monoclinic RbTaO3 in C2/m, interstitial H, in the growth that favours it most by r2SCAN with HSE06 band edges -> formation energy for EF in the middle of the band gap 0.29 eV
InAlTe3 in Cc, Te on Al's site by r2SCAN+rVV10 with HSE06 band edges (remark: further charges may be stable) -> transition level ε(0/−) measured from the VBM 0.71 eV, transition level ε(0/−) measured down from the CBM 0.89 eV, transition level ε(−/3−) measured from the VBM 1.46 eV, transition level ε(−/3−) measured down from the CBM 0.15 eV